DFT results

compound & system & method & distance from the Ag atom to its nearest neighbour, Sb (charge 0) [Å] & displacement of the Ag atom from the lattice site (charge 0) [Å] & distance from the Ag atom to its nearest neighbour, Sb (charge -1) [Å] & displacement of the Ag atom from the lattice site (charge -1) [Å] \\
\hline
GaSb & Ga-site Ag & HSE & 2.63 & 0.06 & 2.63 & 0.02 \\